Crystal	Symmetry	System	Method	Remark	Computed bandgap energy [eV]
inverse spinel CdIn2O4	#74	under biaxial strain of -0.75% in the (001) plane	DFT (PBE)	doubtful: the gap is so narrow that the bands may be crossed or inverted	0.06